First-principles data

## OH-terminated amorphous TiO₂ (4.1 OH nm⁻²), reaction O-H* + Hf(NMe2)4 → O-Hf(NMe2)3* + HNMe2 (Hf(NMe2)4 = tetrakis(dimethylamido)hafnium) at a full inhibitor layer of aniline (bound by aniline + OH* → C6H6N* + H2O; 2.7 per nm²), 1.46 nm² supercell
r2SCAN+rVV10 results
remark: not checked against measurements; one patch of a glass that a learned potential made
TS energy relative to separated reactants: -1.28 eV
energy barrier with respect to the adsorbed state: 1.03 eV
ΔE_TS = E_TS(with inhibitor) − E_TS(without inhibitor), best site on each surface: 0.91 eV